DFT (LDA) gives a sheet of Bi2OS2 (P4/nmm) (1 layer) an IP of 5.35 eV.
DFT-PBEsol predicts that a (001)-oriented surface of B-tantalum pentoxide (5.4 Å film) has an IP of 7.52 eV.
DFT-PBE predicts that a (11-20)-oriented surface of B2NP (R3m) (5.8 Å film) has an IP of 5.38 eV.
DFT (LDA) gives a thin film exposing the (110) face of magnesium oxide (about 14 Å thick, with Zn for the outermost Mg) an IP of 5.48 eV.